Simulation summary

compound & space group & case & method & remark & result \\
\hline
Li2AgAsS4 & I-4, no. 82 & (101) slab & r2SCAN+rVV10 & may be polar & surface energy σ 0.59 J/m2 \\
LiMgCd4Zn5InS12 & P2/m & (001) surface, against: water & r2SCAN+rVV10 & - & E_vac − E_VBM (semilocal DFT) 7.00 eV; CBM depth below vacuum (semi-local functional) 4.93 eV \\
ordered Hf0.5Zr0.5Br4 & P2, no. 3 & - & HSE06 & - & calculated direct gap E_g^dir 4.02 eV \\
ordered LiGa0.25Al0.75O2 & R-3m, no. 166 & - & r2SCAN & - & volumetric mass density 3.88 g/cc; energy relative to competing phases 18 meV atom⁻¹; cohesive energy (E_coh) 5.43 eV atom⁻¹ \\
GaPO4 (gallium phosphate) & Pna21, no. 33 & - & derived from a search for surface states (r2SCAN) & - & bulk bandgap retention at the surface with a semilocal functional 94 % \\
Zn2(CO3)(OH)2 & P21/c, no. 14 & - & r2SCAN & - & B_0 87 GPa \\
BaNi2P4 & Fddd, no. 70 & - & r2SCAN & - & volumetric mass density 5.17 g/cc; energy relative to competing phases 25 meV atom⁻¹; cohesive energy (E_coh) 4.29 eV atom⁻¹; density of states at the Fermi level 0.37 per eV per atom \\
CsAgHfTe3 & P21/m, no. 11 & - & r2SCAN+rVV10 & - & formation energy from the elements -0.93 eV atom⁻¹ \\
BeAl2SnAs4 & I-4, no. 82 & - & HSE06 & - & calculated direct gap E_g^dir 1.87 eV \\
Rh7AsP3 & I4/mmm, no. 139 & - & a learned potential, on slabs that it relaxed and DFT didn't & - & ⟨γ⟩_Wulff (MLIP-relaxed slabs, not DFT-relaxed) 1.07 J/m2; Wulff area fraction of the main facet family from slabs relaxed with a machine-learning potential but not with DFT 66 %; flatness of the equilibrium crystal shape from slabs relaxed with a machine-learning potential rather than DFT 3.75; elongation of the equilibrium crystal shape from slabs relaxed with a machine-learned potential rather than DFT 1; sphericity Ψ of the Wulff construction from slabs optimized with a machine-learned interatomic potential and not with DFT 0.69 \\
CdZnPBr & Pna21, no. 33 & - & r2SCAN+rVV10 & - & modulus of rigidity (G) 13 GPa; modulus of elasticity 35 GPa \\
B5AsP4 & I-4, no. 82 & (120) slab & r2SCAN+rVV10 & - & valence band maximum below the vacuum level 5.70 eV \\
Ba2SrAgAsTe2 & P63/mmc & - & r2SCAN+rVV10 & - & formation energy from the elements -1.58 eV atom⁻¹ \\
AlSiS3 & C2/m, no. 12 & - & HSE06 & - & calculated direct gap E_g^dir 3.66 eV \\
Hf2N3H2 & P63/mmc, no. 194 & - & r2SCAN+D4 & - & calculated E_gap 0.00 eV \\
LaTaNi2Si2 & P63/mmc, no. 194 & - & r2SCAN & - & formation energy from the elements -0.73 eV atom⁻¹ \\
AlF3 (aluminum fluoride) & P1, no. 1 & - & r2SCAN & - & net spin moment 0.00 μB/atom \\
Mg5NbRh4 & Cmmm, no. 65 & - & r2SCAN & - & formation energy from the elements -0.52 eV atom⁻¹ \\
Na3OI & Pm-3m, no. 221 & - & r2SCAN & - & modulus of rigidity (G) 24 GPa; modulus of elasticity 58 GPa \\
KNa11Rh6F36 & P3, no. 143 & - & r2SCAN & - & B_0 34 GPa \\
Li2CaZr2N4 & R-3m, no. 166 & - & r2SCAN & - & volumetric mass density 4.68 g/cc; energy relative to competing phases 0 meV atom⁻¹; cohesive energy (E_coh) 5.48 eV atom⁻¹ \\
Tl2SeO4 (thallium selenate) & Pnma, no. 62 & - & HSE06 & - & calculated direct gap E_g^dir 4.58 eV; calculated E_g (with SOC) 4.39 eV \\
Gd2Lu2ScH5O5 & I-4m2, no. 119 & - & HSE06 & - & maximum local magnetic moment 6.84 μB; magnetization 0.00 T; energy gain of the FM state over the most stable alternative spin configuration -1 meV per magnetic atom \\
Mn5Ge3 & I4/mcm, no. 140 & - & r2SCAN & - & formation energy from the elements -0.17 eV atom⁻¹ \\